First-principles data

We ran PBEsol on ZnGa$_2$SiAs$_4$ (I$\bar{4}$2m, tetragonal) (+1% equibiaxial strain in (100)) and found that its strain energy E$_s$ is 1.572 meV per atom and its mean biaxial stress (tension positive) is 1.133 GPa.

When HfZrS$_3$Se (Pm, monoclinic) (+2% strain along [001], no Poisson relaxation) is calculated with PET-OMat-S+D3(BJ) (machine-learned potential), the strain energy E$_s$ is 3.670 meV per atom and the uniaxial stress (+ tensile, − compressive) is 2.558 GPa.

When chalcopyrite AgGaS$_2$ (+3% equibiaxial strain in (110)) is calculated with LDA, the strain energy E$_s$ is 14.00 meV per atom and the mean biaxial stress (tension positive) is 3.601 GPa.

We ran r2SCAN on Cd3Zn3S2Se4 (P3m1) (+1.6% uniaxial strain along [1-100], other dimensions held) and found that its strain energy E$_s$ is 1.661 meV per atom and its uniaxial stress (+ tensile, − compressive) is 1.335 GPa.

We ran MS0 on CsRb$_2$NbSe$_3$Te (Cm, monoclinic) (uniaxial [010] strain of +1%) and found that its strain energy E$_s$ is 0.132 meV per atom and its uniaxial stress (+ tensile, − compressive) is 0.140 GPa.

When Sr$_2$Ca$_2$Bi$_2$S (I4/mmm, tetragonal) (uniaxial [001] strain of -1.5%) is calculated with AM05, the strain energy E$_s$ is 1.951 meV per atom and the uniaxial stress (+ tensile, − compressive) is -1.248 GPa.

We ran PBEsol on MgLa$_2$SnO$_6$ (R$\bar{3}$, rhombohedral) (uniaxial [0001] strain of +1.6%) and found that its strain energy E$_s$ is 1.986 meV per atom and its uniaxial stress (+ tensile, − compressive) is 3.087 GPa.

When trigonal GeSb$_4$Te$_7$ (uniaxial [11$\bar{2}$0] strain of +1.5%) is calculated with LDA, the strain energy E$_s$ is 1.328 meV per atom and the uniaxial stress (+ tensile, − compressive) is 0.934 GPa.

When W$_5$Mo$_4$ (I4/mmm, tetragonal) (-2% equibiaxial strain in (100)) is calculated with EAM (force field), the strain energy E$_s$ is 21.47 meV per atom and the mean biaxial stress (tension positive) is -10.87 GPa.

When Li$_2$TlAlSe$_4$ (I$\bar{4}$, tetragonal) (-3% biaxial strain in (001), no Poisson relaxation) is calculated with PET-OMAD-S (machine-learned potential), the strain energy E$_s$ is 10.50 meV per atom and the mean biaxial stress (tension positive) is -2.436 GPa.

When Al$_2$PAs (P$\bar{4}$m2, tetragonal) (uniaxial [001] strain of +2.4%) is calculated with PET-MAD-S 1.6 (machine-learned potential), the strain energy E$_s$ is 3.175 meV per atom and the uniaxial stress (+ tensile, − compressive) is 1.978 GPa.

When Zn$_2$Cd$_3$SSe$_4$ (Imm2, orthorhombic) (-0.75% equibiaxial strain in (001)) is calculated with r2SCAN, the strain energy E$_s$ is 0.512 meV per atom and the mean biaxial stress (tension positive) is -0.432 GPa.